r²SCAN gives Au in an interstitial position (Au_i) in Mo2C in Pbcn a partial charge on gold from Bader analysis of -1.12 e, an Au magnetic moment of 0 μ_B, a relaxation volume of 22.9 Å^3 and a nearest Au–Mo separation of 2.39 Å.
r²SCAN gives an extra Au atom in amorphous Ta40W35Si25 (relaxed from the largest voids, mean over sites) (remark: a learned potential made the glass) a Bader charge of Au at the saddle point of the lowest-barrier hop of -1.49 e, a Bader atomic volume of Au at the saddle point of the lowest-barrier jump of 20.7 Å^3, a magnetic moment of Au at the saddle point of the jump with the lowest migration barrier of 0 μ_B and a NN distance of Au (saddle point, lowest-barrier hop) of 2.36 Å.